Computed values

G0W0 with spin-orbit coupling gives Rb3YCl6 (P4_2/m, no. 84) a calculated band gap of 8.48 eV.
HSEsol predicts that CuPt-ordered GaAs0.5P0.5 (R3m, no. 160) has a calculated band gap of 1.89 eV. As measured, GaAs0.5P0.5 (alloy, F-43m) has a band gap of 2.05 eV.
DFT-PBE gives IrSn (P6/mmm, no. 191) a calculated band gap of 0.00 eV.
DFT-r2SCAN predicts that Zr5GaGe3 (P6_3/mcm, no. 193) has a calculated band gap of 0.00 eV.
DFT-HSE06 predicts that RbSbSe3 (C2/m, no. 12) has a calculated band gap of 1.85 eV.
DFT-r2SCAN predicts that CaSnP2 (I-42d, no. 122) has a calculated band gap of 1.63 eV.
DFT-r2SCAN predicts that WReB (Fmmm, no. 69) has a calculated band gap of 0.00 eV.
PBE+U gives Ba2VO4 (I4/mmm, no. 139) a calculated band gap of 1.28 eV.